At the rev-vdW-DF2//r²SCAN+rVV10 level, the reaction ZrCl4 → ZrCl3* + Cl* on bare W(110) surface (1.13 nm² cell) (remark: not checked against measurements) shows an energy change of reaction from isolated reactants to adsorbed products of -2.99 eV.
According to rev-vdW-DF2//r²SCAN+rVV10, the reaction Hf(NMe2)4 → Hf(NMe2)3* + NMe2* (Hf(NMe2)4 = tetrakis(dimethylamido)hafnium) at a full inhibitor layer of diethyl sulfide (bound by Et2S → C2H5S* + C2H5*; 2.5 per nm²) on bare Ru(0001) surface (1.57 nm² cell) (remark: not checked against measurements; a product has no bond to the surface, and might desorb; includes a rearrangement of the surface; the inhibitors move aside, over an unknown barrier) has an energy change of reaction from isolated reactants to adsorbed products of 0.18 eV.
At the HSE06-D3(BJ)//r²SCAN+rVV10 level, the reaction O-H* + Mo(NMe2)4 → O-Mo(NMe2)3* + HNMe2 (Mo(NMe2)4 = tetrakis(dimethylamido)molybdenum) on non-crystalline SiO₂ with 4.1 surface OH groups per square nanometer (1.45 nm² cell) (remark: not checked against measurements; a structure isn't fully relaxed; one patch of a glass that a learned potential made; the slab has a lower form) shows an energy change of reaction from isolated reactants to adsorbed products of -1.68 eV and a product desorption energy of 0.39 eV.
At the optB88-vdW//rev-vdW-DF2 level, the reaction SiBr2I* → SiBr2* + I* on Si-terminated ZrSi2(021) (axes c < a < b) (remark: not checked against measurements) shows a surface reaction energy ΔE, each adsorbate in its own cell of -0.89 eV.
According to rev-vdW-DF2, the (CH₃)₂NNH₂* + O* → CH₃N(CH₂)NH₂* + OH* step on the (110) surface of Mo (remark: not checked against measurements) has a surface reaction energy ΔE, each adsorbate in its own cell of 0.33 eV.
At the optB88-vdW//r²SCAN+rVV10 level, the reaction [C2H3O2]* + Hf(NMe2)4 → NMe2* + [C2H3O2]Hf(NMe2)3* (Hf(NMe2)4 = tetrakis(dimethylamido)hafnium) at a full inhibitor layer of acetic acid (bound by AcOH + OH* → C2H3O2* + H2O; 5.7 per nm²) on wurtzite-type CoO(0001) surface with a bridging OH coverage of 5.7 nm⁻² (model of the native oxide of Co) (1.40 nm² cell) (remark: not checked against measurements; this method nearly closes the oxide's gap) shows an energy change of reaction from isolated reactants to adsorbed products of -0.14 eV.
According to r²SCAN on r²SCAN+rVV10 geometries, the reaction Si-O + NH3 → Si-NH2 + H-O of one molecule with one Si-O bond in MgSiO₃ glass (at one 1.62 Å bond picked as typical, with the attacked Si bonded to 4 O, and the leaving O to 1 Si and 3 Mg at angles of 80°, 128° and 139° to the bond) (remark: the same calculation in r2SCAN+rVV10 missed its lab check on reaction energies; a learned potential made the glass; other bonds change too; the search is unsure in glasses with a metal; includes a settling of the glass itself; counted from a lower form of the glass) has a reaction energy ΔE referenced to the isolated molecule and the bare glass, negative if favorable of 1.95 eV.
According to optB88-vdW//r²SCAN+rVV10, the reaction O-H* + HfCp(NMe2)3 → O-Hf(C5H5)(NMe2)2* + HNMe2 (HfCp(NMe2)3 = (cyclopentadienyl)tris(dimethylamido)hafnium) on non-crystalline HfO₂ with 6.7 surface OH groups per square nanometer (1.19 nm² cell) (remark: not checked against measurements; one patch of a glass that a learned potential made) has an energy change of reaction from isolated reactants to adsorbed products of -2.43 eV, a ΔE_r for non-interacting reactants going to non-interacting products of -1.63 eV, a ΔE, separated reactants → separated products, annealed surface of -1.85 eV and a product desorption energy of 0.79 eV.
At the rev-vdW-DF2 level, the elementary step Nb(CH₃)₂Cl₂* + * → Nb(CH₃)₂Cl* + Cl* on NbSi₂(10-12) with Si termination (remark: this method puts whole depositions too far uphill; the surface itself rearranges) shows a surface reaction energy ΔE, each adsorbate in its own cell of -0.37 eV.
According to rev-vdW-DF2, B–hfac bond cleavage on Rh(111) (BOC(CF₃)(CHC(CF₃)(O))* → hfac* + B*) (hfac: hexafluoroacetylacetonate) (remark: not checked against measurements) has a surface reaction energy ΔE, each adsorbate in its own cell of 0.92 eV.
At the optB88-vdW//r²SCAN+rVV10 level, the reaction O-H* + HfCl4 → O-HfCl3* + HCl at a full inhibitor layer of acetylacetone (enol) (bound by Hacac + OH* → C5H7O2* + H2O; 2.5 per nm²), less one molecule per cell, on OH-terminated disordered RuO₂ layer on Ru(0001) at 3.8 OH/nm², modelling native ruthenium oxide (1.57 nm² cell) (remark: not checked against measurements; its electronic state is in doubt; one patch of a glass that a learned potential made) shows a ΔE_r for non-interacting reactants going to non-interacting products of -1.60 eV.
According to r²SCAN+rVV10//rev-vdW-DF2, the reaction SiClF3* → SiClF2* + F* on Si-terminated PtSi(011) (axes b < a < c) (remark: not checked against measurements) has a surface reaction energy ΔE, each adsorbate in its own cell of -1.34 eV.